Rb2MnI6 [Fm-3m], (111) surface plane, 12.8 Å film
functional: PBEsol+DMFT
maximum long-time d-shell magnetic moment in the paramagnetic phase: 3.749 μ_B
largest unscreened (instantaneous) d-shell local moment: 3.917 μ_B